DFT results

tetragonal CaMoS4 (space group I4_1/a) by rMS-RPBEl -> computed bandgap energy 0.79 eV
orthorhombic Zr2Fe8SiGe3 (space group Amm2), ISPIN = 1 by HSE06 -> computed bandgap energy 0.00 eV
orthorhombic MgCd3Se2Te2 (space group Cmmm) by HSE06 -> computed bandgap energy 0.00 eV
tetragonal Ti4CoCu8Al3 (space group P4/mmm), at 16 GPa by PBEsol -> computed bandgap energy 0.00 eV
CuAu-ordered copper indium sulfide (space group P-4m2), +0.8% isotropic strain within the (001) plane by PBE0 -> computed bandgap energy 1.27 eV; vs measured: unstrained CuInS2 (chalcopyrite, I-42d): band gap = 1.53 eV
rhombohedral W3Ti2Si2C7 (space group R3m), under uniaxial strain of -2% in the [0001] direction by r2SCAN -> computed bandgap energy 0.00 eV
Cs2La2TeSe3 (space group P3m1) by B3LYP -> computed bandgap energy 2.90 eV
Si2GeC3 (space group Cm) by HSE06 -> computed bandgap energy 2.54 eV
triclinic C20H10N2 (space group P-1), at 3 GPa by HSE06+D3(BJ) -> computed bandgap energy 1.27 eV
monoclinic TiVO4 (space group C2/m) by HSE06 -> computed bandgap energy 2.69 eV
orthorhombic Mg2ZnP2 (space group Ibam) by HSE06 -> computed bandgap energy 0.48 eV
BaZnO2 (space group P3121), -2.4% biaxial strain in the (10-10) plane, other dimensions held by DSH -> computed bandgap energy 5.38 eV
tetragonal MgSn3O4 (space group I4mm), keeping the CdSn3O4 lattice by HSE06+D3(BJ) -> computed bandgap energy 1.89 eV
cubic TaIrCu4 (space group F-43m) by HSE06 -> computed bandgap energy 0.00 eV
monoclinic Sr6TeS4Se (space group C2/m), at 1.5 GPa by SCAN -> computed bandgap energy 2.42 eV
trigonal CV2 (space group P-3m1), under uniaxial strain of -1.2% in the [0001] direction by HISS -> computed bandgap energy 0.00 eV; vs measured: unstrained VC0.5 (alloy, orthorhombic, Pbcn): band gap = 0 eV (a metal, no gap)
trigonal MgMnTeO6 (space group P312), at 8 GPa by LDA (remark: not the ground state) -> computed bandgap energy 0.80 eV
trigonal TaWSSe3 (space group P-3m1), at 2 GPa by HSE06+D3(BJ) -> computed bandgap energy 0.00 eV
cubic Cu6SnMoS8 (space group F-43m), applied [110]–[001] shear of +1.8% by PBEsol -> computed bandgap energy 0.44 eV
orthorhombic La4PTe3 (space group Cmmm) by HSE06 -> computed bandgap energy 0.00 eV
hexagonal W2TiSe6 (space group P-6m2) by r2SCAN+rVV10 -> computed bandgap energy 0.00 eV
MgCdZnHgS4 (space group I-4) by HSE06 -> computed bandgap energy 2.36 eV
cubic Co3Ga (space group Pm-3m), +2% isotropic strain within the (001) plane by PBEsol -> computed bandgap energy 0.00 eV
orthorhombic Ca2TiSe4 (space group Cmmm) by evGW@r2SCAN -> computed bandgap energy 2.25 eV